{"formula": "unsaturated bond on a Si atom bonded to three O atoms, close to the interface of SiO2 on Si0.75Ge0.25(001) strained to match Si", "case": "3.6 Å into the amorphous SiO2 from interface 2, total charge 0, reaction: Si-F + H2O → Si-OH + HF", "xc": "r2SCAN", "remark": "one path at one site in one model; the products have a lower arrangement; not checked against measurements", "relative energy of the final state (zero = neutral passivated site alone + H2O gas) [eV]": 0.38}
{"formula": "dangling bond on a silicon atom with two Si and one O nearest neighbors, in the vicinity of the interface of the Si(001)/SiO2/HfO2 stack", "case": "0.5 Å into the Si from interface 4, the lower (001) face of Si against SiO2, total charge 0, reaction: Si-H + H2O → Si-OH + H2", "xc": "r2SCAN+rVV10", "remark": "one path at one site in one model; the products have a lower arrangement; not checked against measurements", "relative energy of the final state (zero = neutral passivated site alone + H2O gas) [eV]": -0.54}
{"formula": "threefold-coordinated C atom on a top-layer Si site (three C neighbors, one dangling bond) near the polar 4H-SiC/SiO2 interface in model 4", "case": "0.9 Å into the 4H-SiC from interface 1, the Si face, (0001), of 4H-SiC against SiO2, total charge 0, reaction: C-H + H2O → C-OH + H2", "xc": "RPBE", "remark": "one path at one site in one model; the products have a lower arrangement; not checked against measurements", "relative energy of the final state (zero = neutral passivated site alone + H2O gas) [eV]": 3.72}
{"formula": "Si dangling bond back-bonded to three Si atoms near the Al2O3/Si(001) interface", "case": "0.9 Å into the Si from interface 1, the upper (001) face of Si against Al2O3, total charge 0, reaction: Si-H + H2O → Si-OH + H2", "xc": "HISS", "remark": "one path at one site in one model; an end point may not be fully relaxed; the path dips below its end; not checked against measurements", "relative energy of the final state (zero = neutral passivated site alone + H2O gas) [eV]": -0.08}